[transition-state theory on optB88-vdW//r2SCAN+rVV10 (no better than guessing on published processes)] clean W(110) vs. amorphous SiO2 with 4.1 OH/nm², initial uptake of HfCl4 after the inhibitor pentanenitrile (100 Pa; a layer with a one-molecule gap in each cell wherever it stays), at 10 Pa precursor (remark: r2SCAN+rVV10 missed its lab check on sticking probabilities; first steps on ideal surfaces, not a film's selectivity; one patch of a glass that a learned potential made; the slab has a lower form; this approach missed its lab check on selectivity; uptake on W(110) may be too high): log10 of the uptake rate ratio of W(110) to SiO2 at 150 °C = 0.0, log10 of the uptake rate ratio of W(110) to SiO2 at 250 °C = 0.0